Calculated properties

r2SCAN run on Ga3AlN3Sb [Pm] finished: volume per atom = 15.7 Å^3/atom
r2SCAN run on triclinic Mg2AgGaTe3Se [P1] finished: volume per atom = 30.4 Å^3/atom